Formula & Space group & Case & Functional & Remark & Result \\
\hline
amorphous In-Ga oxide (In:Ga = 2:1) & - & In atom (bonded to 5 O; 3.45 Å from the defect) at interstitial H (charge -1; as H on metal; nearest metals In at 1.8 Å, In at 2.0 Å, In at 2.1 Å, Ga at 3.2 Å and In at 3.5 Å) & r2SCAN & not checked against measurements; a learned potential made the glass; usually not the lowest form at this charge; without the cell's charged background, about 0.2 eV higher per unit of positive charge; with the core hole its sign may differ & initial-state contribution to the In 1s binding energy shift from the average over In atoms in the defect-free film 0.43 eV; In 1s BE shift (initial state only, same atom, defective minus pristine) 0.38 eV \\
SiH$_4$(ads) → SiH$_3$(ads) + H(ads) on Si-terminated tetragonal MoSi$_2$(112), PF$_3$-precovered at 4.0 nm⁻² & - & supercell area of 1.24 nm² & harmonic transition-state theory on optB88-vdW//rev-vdW-DF2 & the same calculation in rev-vdW-DF2 missed its lab check on clean surfaces' barriers; the surface itself rearranges; the layer rearranges into a lower form than its reference; an adsorbed state may be short-lived; the layer has a lower arrangement that the search missed; counts from the reactant's rearranged layer; the top may be too high, as its layer is in a higher form than the reactant's; the search may have missed a lower arrangement of the layer & log10(k$_1$/s⁻¹), forward step, T = 200 °C 1.8; log10(k$_1$/s⁻¹), forward step, T = 300 °C 3.6; log10(k$_1$/s⁻¹), forward step, T = 400 °C 4.8 \\
Co(acac)2 adsorbed on Co/Si-terminated CoSi(100) precovered with 2.6 N(CH3)2 per nm² & - & 1.56 nm² cell, acac: acetylacetonate & RPBE//rev-vdW-DF2 & the same calculation in rev-vdW-DF2 missed its lab check on clean surfaces & E$_{ads}$ (negative if bound) 1.66 eV; ΔΔE_ads vs. clean surface (positive = weaker binding) 1.89 eV \\
amorphous oxide of In and Ga in the atomic ratio 3:1 & - & O atom (bonded to 4 In; 3.73 Å from the defect) at interstitial H (charge -1; as a hydroxyl; nearest metals Ga at 2.3 Å, In at 2.7 Å, In at 2.8 Å, In at 2.9 Å and In at 3.1 Å) & LAK on r2SCAN geometries & such values missed their lab check; a learned potential made the glass; metals trap two of the electrons, and in HSE06 such forms are almost never as stable as charge +1; includes a lasting rearrangement of the glass & oxygen-17 quadrupolar coupling C_Q 1.35 MHz \\
gallium nitride (GaN) & - & Ga-site Zn adjacent to Ga-site Mg (Zn$_\text{Ga}$–Mg$_\text{Ga}$), charge -1, spin 1/2, about C1 symmetry, nucleus: N with 3 Ga at 1.92 to 1.94 Å and 1 Zn at 2.01 Å, 3.15 Å from the atom with the most spin & HSE06 & - & spin-up minus spin-down p occupation in the atom's PAW sphere 0.092 electrons \\
cubic ordered InAs$_{0.25}$P$_{0.75}$ & P$\bar{4}$3m & Ar at an interstitial site (Ar$_\text{i}$), ordered phase of the alloy & HSE06 & - & d$_{NN}$(Ar–In) at q = +2 2.78 Å; d$_{NN}$(Ar–In) at q = 0 2.79 Å \\
Y grain-boundary diffusion in the (10$\bar{1}$2)[1$\bar{2}$10] symmetric tilt GB of HCP Ru & - & - & PBEsol & the same calculation in r2SCAN missed its lab check & substitutional yttrium energy relative to the most stable yttrium state there 0.00 eV; relative energy of the substitutional Y–vacancy pair on Ru sites, referenced to the most stable Y state there 1.03 eV \\
alpha-Al2O3 & R-3c & Si on Al's site, net spin 1 μB at charge 0 and 0 μB at charge -1, in a metastable form at charge 0 & r2SCAN & it has rearranged away from the named sites; one charge is never the lowest (negative U); this method missed its lab check & (-/0) charge transition level above the VBM 5.04 eV; (-/0) charge transition level below the CBM 2.11 eV \\
O vacancy in amorphous In–Ga–Zn–O with a cation ratio In:Ga:Zn of 1:1:4 & - & 156-atom cell, configuration 4 & HSE06 + transition-state theory with r2SCAN prefactors & a learned potential made the glass; not checked against measurements; corrected for the glass's own relaxation & common logarithm of the defect's diffusion coefficient in cm² s⁻¹, charge state +2, 100 °C -20.3; common logarithm of the defect's diffusion coefficient in cm² s⁻¹, charge state +2, 200 °C -16.3 \\
adsorbed bismuth cluster of 5 atoms on clean TiC(100) & - & most stable structure located, not reacted with the substrate & r2SCAN+rVV10 & this method missed its lab check; a larger cell may hold a lower, longer shape & E$_b$ = [n E$_{adatom}$/slab − E$_{cluster}$/slab − (n − 1) E$_{slab}$]/n 0.55 eV; single-atom removal energy, referenced to an isolated adatom on the surface 0.49 eV; cohesive energy per atom of the adsorbed cluster, including its bonding to the surface, vs. free atoms (positive = bound) 2.82 eV; dissociation energy into adsorbed 3-atom and 2-atom clusters 0.07 eV \\
cyclo[C(CH$_2$CH$_3$)(SiI)CHCHCHCH] on the Ni/Si-terminated NiSi (010) facet (axis convention b < a < c) & - & - & rev-vdW-DF2 & some starts fell apart, so it may be short-lived & carbon–silicon bond length in the adsorbate 1.99 Å; silicon–iodine bond length in the adsorbate 2.74 Å \\
wurtzite AlN & P63mc & B on Al's site next to C on N's site, charge +2, spin 1/2, about Cs symmetry, nucleus: Al with 4 N at 1.88 to 1.93 Å, 4.97 Å from the atom with the most spin, mean of 2 alike & HSE06 & - & Voronoi spin population of the atom 0.002 electrons; integrated s spin density inside the atomic PAW sphere 0.001 electrons; spin-up minus spin-down p occupation in the atom's PAW sphere 0.001 electrons \\
amorphous oxide of In and Zn in the atomic ratio 1:2 & - & 24 In atoms, defect-free, melt-quenched sample 5 & HSE06 on r2SCAN geometries & such values missed their lab check, which had only other elements; a learned potential made the glass & avg. ¹¹⁵In QCC magnitude (C_Q, all sites) 198 MHz; mean abs(C_Q) of ¹¹⁵In (3 sites, In–O CN = 4) 221 MHz; mean abs(C_Q) of ¹¹⁵In (7 sites, In–O CN = 5) 241 MHz; mean abs(C_Q) of ¹¹⁵In (14 sites, In–O CN = 6) 171 MHz \\
wurtzite CaO in which 4 Ca atoms are replaced by Zn, in 16 formula units & - & one SQS supercell, lattice and ions fully relaxed & LDA & not checked against measurements; the wurtzite cell's phonons weren't tested & energy above the rock-salt phase 125.4 meV per formula unit \\
substitutional In on an Si site near the amorphous SiO$_2$/amorphous InGaZnO$_4$ interface & - & a-SiO$_2$ side, 0.3 Å from interface 2, site with 4 O nearest neighbors & HSE06 & one site in one model; involves a charge at which the stack's own anions bond to each other; this method missed its lab check & effective correlation energy U (negative for negative-U behavior), charge state 0 0.39 eV \\
Hf$_{0.5}$Zr$_{0.5}$O$_2$:(Ba,W) in the polar Pca2₁ phase, on 6.25% and 6.25% of cation sites respectively & - & no applied stress, one quasirandom Hf$_{14}$Zr$_{14}$Ba$_2$W$_2$O$_{64}$ supercell, single-domain homogeneous reversal, Pbcm-mediated, O crossing from one side of the cation planes to the other & LDA & not checked against measurements & transition-state energy for polarization switching, relative to the initial polar state 116.2 meV per formula unit; ΔE between final and initial polarization states, E$_{final}$ − E$_{initial}$, with dopants kept on their original sites 1.1 meV per formula unit; spontaneous polarization P$_s$ (half the switched charge along c) 73.2 μC/cm2 \\